H2CdSnO4 (space group Pm, monoclinic) | DFT-PBEsol | E_f -1.38 eV per atom
PbSiCSn (space group P3m1) | DFT-r2SCAN (remark: doubtful: it includes the strain energy of another functional's geometry) | E_f 0.43 eV per atom
TiVO4 (space group P-42_1m, tetragonal) | DFT-r2SCAN (remark: doubtful: it includes the strain energy of another functional's geometry) | E_f -2.98 eV per atom
BaSrPb2O6 (space group P4/mmm, tetragonal) | DFT-PBE | E_f -1.63 eV per atom
ordered W0.5Mo0.5N (space group C2/m, monoclinic) | DFT-PBEsol | E_f -0.53 eV per atom
Hf9MoMn3P (space group P6_3/mmc, hexagonal) | DFT-PBE | E_f -0.27 eV per atom
WMoS3Te (space group P3m1, trigonal) | PBE+D3(BJ) | E_f -0.72 eV per atom
SnCuO2 (space group P4mm, tetragonal) | SevenNet-0 (machine-learned potential) (remark: doubtful: it includes the strain energy of another functional's geometry) | E_f -0.89 eV per atom
Au4Ga4Se6TeS (space group Amm2, orthorhombic) | PET-MAD-S 1.6 (machine-learned potential) | E_f -0.21 eV per atom
NbW (space group R-3m, rhombohedral) | PET-OMat-S (machine-learned potential) | E_f 0.36 eV per atom
BaMgBiCl (space group P4/nmm, tetragonal) | DFT-PBEsol | E_f -1.10 eV per atom
PtPdSi2 (space group P21/m) | optB88-vdW | E_f -0.53 eV per atom
SnNb3Ge4 (space group Pmm2, orthorhombic) | DFT-PBE | E_f 0.29 eV per atom
SmRh2InBi (space group I4mm, tetragonal) | DFT-PBEsol | E_f -0.39 eV per atom
Pd4GeV (space group P-6m2, hexagonal) | vdW-DF-C09 (remark: doubtful: it includes the strain energy of another functional's geometry) | E_f -0.23 eV per atom
cubic sodium tungsten bronze Na3W4O12 (space group Im-3m, cubic) | DFT-PBEsol | E_f -2.22 eV per atom